DFT results

According to PET-OMat-S (machine-learned potential), Fe₇O₈ in R3̄m (remark: doubtful) has a lowest optical phonon frequency at Γ (imaginary shown as negative) of -295.6 1/cm.

At the LDA level, Heusler Fe₂SnTi in Fm3̄m (strained +3.38% in shear between [001] and [110]) shows a strain energy per atom of 5.506 meV per atom and a shear stress τ of 4.062 GPa.

At the HSE06@PBE level, Cs2PbGeI6 in Fm-3m (+3% biaxial strain in the (001) plane, other dimensions held) shows a calculated smallest valence-to-conduction band gap at the same k-point of 1.331 eV.

According to GGA-PBE, CrHgOsZn in P4mm (P = 8 GPa) has a N(E) within ~0.2 eV of EF of 0.891 states/eV per atom, a Fermi-surface average of vF of 2.681 10⁵ m/s, a spin polarisation of the electronic states near the Fermi level of 51.33 % and a maximum local spin moment of 2.753 μB.

At the LAK level, NbO₄Zr in P4̄m2 (-1.5% biaxial (110) strain at constant perpendicular cell length) shows a N(E) within ~0.2 eV of EF of 0.661 states/eV per atom.

According to GGA-PBE, B₄CoFe₃ in Imm2 (+1% strain applied along the [100] axis) has an average volume per atom of 8.0 Å3/atom.

At the revTPSS level, a two-dimensional (2D) nanosheet of HfNBr (hafnium nitride bromide) (under an in-plane biaxial strain of +1%) shows an IP of 6.19 eV.

According to GGA-PBEsol, RbScH4 in I-4m2 (on the lattice of RbAlH4) has a calculated energy band gap of 1.89 eV.

At the GGA-PBE level, BaHfO2 in R3m (remark: doubtful) shows a N(E) within ~0.2 eV of EF of 0.214 states/eV per atom.

According to LDA, GeN₄SiSn in P2₁/m (-2% biaxial strain parallel to (001)) has a strain energy per atom of 9.820 meV per atom and an average in-plane normal stress (+ tensile, − compressive) of -6.092 GPa.

According to GGA-PBEsol, TiSi in Cmmm (remark: without LO-TO splitting) has a top zone-centre optical mode of 366 1/cm.

At the GGA-PBE level, AgCo in Pmmn (using the AgAl cell parameters) shows a lowest optical phonon frequency at Γ (imaginary shown as negative) of -96.78 1/cm.

At the HSE06 level, ordered Cd₀.₅Hg₀.₅S₀.₅Se₀.₅ in R3m (-3% biaxial strain parallel to (0001)) shows a calculated smallest valence-to-conduction band gap at the same k-point of 0.774 eV.

According to HSE06, ordered Mg₀.₆Cd₀.₄O in Immm has a calculated smallest valence-to-conduction band gap at the same k-point of 3.192 eV.

At the r²SCAN level, IMn₆O₁₈Sr₄ in I23 shows a calculated lowest unoccupied minus highest occupied band energy on the Brillouin-zone sampling grid (can exceed the band gap, 0 if smaller than 0.1 eV) of 0.00 eV.

At the GGA-PBEsol level, Ti4In2BO in P-3m1 shows an average volume per atom of 15.0 Å3/atom.